Simulation summary

Q: What does rev-vdW-DF2 give for the reaction Ir(CH2CHCHCH2)(Cp)* + O* → Ir(CH2CHCHCH)(Cp)* + OH* on Ir(100) (remark: this method missed its lab check; the path may rise further; a lower path, on which other bonds change too, may exist; only an estimate, as no saddle converged)?
A: The reaction barrier referenced to the separately adsorbed reactants is 0.61 eV.

Q: What does optB88-vdW//rev-vdW-DF2 give for the reaction cyclo[C(CHCH3)CH(O)CHCHCH]* + O* → cyclo[C(CHCH2)CH(O)CHCHCH]* + OH* on Rh(100) (remark: the same calculation in rev-vdW-DF2 missed its lab check)?
A: The reaction barrier referenced to the separately adsorbed reactants is 1.03 eV.

Q: What does RPBE//rev-vdW-DF2 give for the reaction Ru(dmbd)(CO)3* + O* → Ru(CH3C(CH)C(CH2)CH3)(CO)3* + OH* on Ru(10-15) precovered with 5.9 O per nm² (1.69 nm² cell, dmbd: 2,3-dimethylbutadiene) (remark: the layer rearranges into a higher form than its reference, and a lower one may exist; the search may have missed a lower arrangement of the layer; only an estimate, as no saddle converged)?
A: The reaction barrier referenced to the separately adsorbed reactants is 2.20 eV.